{"compound": "PbFeBr5", "space_group": "C2/c", "method": "r2SCAN+U+rVV10", "average atomic basin volume of lead from Bader analysis [Å3]": 25.6, "average atomic basin volume of iron from Bader analysis [Å3]": 12.6, "average atomic basin volume of bromine from Bader analysis [Å3]": 41.4}
{"compound": "Ra2ZnF6", "space_group": "I4/mmm", "method": "r²SCAN", "effective mass of conduction electrons within the a–b plane [m0]": 0.48, "electron effective mass along the c axis [m0]": 0.54}
{"compound": "Sr₃LaP₃", "space_group": "P2₁3", "method": "r2SCAN+rVV10", "EFG tensor eigenvalue Vzz for La [×10²¹ V/m²]": -3.42, "La-site field-gradient asymmetry parameter": 0.00, "magnitude of CQ(La) [MHz]": 17.1, "maximum lanthanum nuclear quadrupole resonance (NQR) frequency [MHz]": 3.65, "EFG tensor eigenvalue Vzz for P [×10²¹ V/m²]": 2.53, "P-site field-gradient asymmetry parameter": 0.19}
{"compound": "LaMn₂P₂", "space_group": "I4/mmm", "method": "r²SCAN", "d ln M/d ln V": 0.69, "bulk modulus (K) [GPa]": 77.7}
{"compound": "C25H20N2O8", "space_group": "P1", "method": "r2SCAN+rVV10 shifted to the HSE06 gap", "static refractive index n(0)": 1.79, "ε∞": 3.19, "RI at 589 nm": 1.85, "long-wavelength birefringence": 0.351, "Δn(589 nm)": 0.420, "lowest photon energy with direct absorption coefficient α_dir ≥ 1 μm⁻¹ [eV]": 3.06}
{"compound": "Ca₄AuSnN₂", "space_group": "Amm2", "method": "r²SCAN", "C_abs/V of a small sphere in water (400–700 nm) [μm²/μm³]": 16, "C_abs/V of a small sphere in water (700–1350 nm) [μm²/μm³]": 11}
{"compound": "Zr₄NiSi", "space_group": "I422", "method": "r²SCAN", "reflectivity (450 nm) [%]": 54, "reflectivity (550 nm) [%]": 51, "reflectivity (633 nm) [%]": 58, "reflectivity (650 nm) [%]": 60}
{"compound": "Na₂BeGeCl₆", "space_group": "R3", "method": "r2SCAN+rVV10 shifted to the HSE06 gap", "lowest photon energy with direct absorption coefficient α_dir ≥ 1 μm⁻¹ [eV]": 5.30, "computed absorption onset relative to the band gap [eV]": 0.09, "lowest photon energy with direct absorption coefficient α_dir ≥ 10 μm⁻¹ [eV]": 5.32, "direct absorption coefficient at 589 nm [per μm]": 0.00, "maximum theoretical PV efficiency for a 0.5-micrometer-thick absorber (direct absorption only) [%]": 0.0}
{"compound": "C₂₆H₄₂N₄", "space_group": "P1̄", "method": "r2SCAN+rVV10", "elastic constant C45 [GPa]": -1.7, "elastic constant C46 [GPa]": -1.0, "elastic constant C56 [GPa]": 0.6}
{"compound": "AlBS₃", "space_group": "Cmc2₁", "method": "r2SCAN+rVV10 shifted to the HSE06 gap", "lowest photon energy with direct absorption coefficient α_dir ≥ 1 μm⁻¹ [eV]": 3.66, "computed absorption onset relative to the band gap [eV]": 0.45, "lowest photon energy with direct absorption coefficient α_dir ≥ 10 μm⁻¹ [eV]": 4.98, "direct absorption coefficient at 589 nm [per μm]": 0.00, "maximum theoretical PV efficiency for a 0.5-micrometer-thick absorber (direct absorption only) [%]": 0.7}
{"compound": "Zr4MoZn3", "space_group": "P4/mmm", "method": "r²SCAN", "CIE 1976 lightness": 77, "a* coordinate in CIELAB color space": 1, "colour coordinate b*": 0.00, "C* value in CIELAB color space": 1}
{"compound": "Mg₂Rh₂Ga", "space_group": "P4/mbm", "method": "r²SCAN", "plasma energy ħω_p [eV]": 4.36, "vF,rms [×10⁵ m/s]": 7.08, "λ × ρ0 [×10⁻¹⁶ Ω m²]": 20.7, "smallest intraband plasma frequency [eV]": 2.87, "ħω_p (max) [eV]": 6.38, "electrical resistivity times electron mean free path (ρ·λ) for transport along the best axis [×10⁻¹⁶ Ω m²]": 10.5}
{"compound": "TlPaS₃", "space_group": "R3̄", "method": "r2SCAN+rVV10", "electron effective mass m* [m0]": 7.90}
{"compound": "Sc₂PtCu", "space_group": "P4/mmm", "method": "r²SCAN", "scandium 3d density of states at the Fermi energy per eV per scandium atom": 0.72, "platinum 5d density of states at the Fermi energy per eV per platinum atom": 0.19, "copper 3d density of states at the Fermi energy per eV per copper atom": 0.14}
{"compound": "BaLaCuTe₃", "space_group": "Pnma", "method": "r2SCAN+rVV10", "formation enthalpy [eV per atom]": -1.53}
{"compound": "InTiTaO₆", "space_group": "P3̄1c", "method": "r²SCAN", "EFG tensor eigenvalue Vzz for In [×10²¹ V/m²]": 0.153, "In-site field-gradient asymmetry parameter": 0.00, "magnitude of CQ(In) [MHz]": 2.85, "maximum indium nuclear quadrupole resonance (NQR) frequency [MHz]": 0.474, "EFG tensor eigenvalue Vzz for Ti [×10²¹ V/m²]": 1.29, "Ti-site field-gradient asymmetry parameter": 0.00}
{"compound": "Mg12ZnGa3", "space_group": "P4/mmm", "method": "r²SCAN", "formation enthalpy [eV per atom]": -0.06}
{"compound": "distrontium rhodate (Sr₂RhO₄)", "space_group": "I4₁/acd", "method": "r²SCAN", "saturation magnetisation μ_0M_s [T]": 0.12, "spin polarization at EF [%]": -100}
{"compound": "SrZn2Ga5", "space_group": "Immm", "method": "r²SCAN", "resistivity × MFP, worst axis [×10⁻¹⁶ Ω m²]": 31.4}
{"compound": "ScCrPd6", "space_group": "P4/mmm", "method": "r²SCAN", "scandium 3d density of states at the Fermi energy per eV per scandium atom": 0.32, "chromium 3d density of states at the Fermi energy per eV per chromium atom": 1.60, "palladium 4d density of states at the Fermi energy per eV per palladium atom": 0.71}
{"compound": "Sr3Os2O10", "space_group": "C2/m", "method": "r²SCAN", "hole effective mass mh* at 11° from the (100) normal [m0]": 1.0, "hole band mass in a direction inclined at 11° to [001] [m0]": 5.8, "hole effective mass along b [m0]": 33}
{"compound": "Rh₃Ir₄Pt₂", "space_group": "C2/m", "method": "r²SCAN", "mean ε2 over 800–2500 nm (interband only, no Drude term)": 89}
{"compound": "CaVSi₂O₆", "space_group": "C2/c", "method": "HSE", "computed smallest direct gap [eV]": 3.37}
{"compound": "Rb₃UCl₇", "space_group": "Cm", "method": "r2SCAN+U", "occupied Cl 3p band centre relative to the VBM [eV]": -1.99}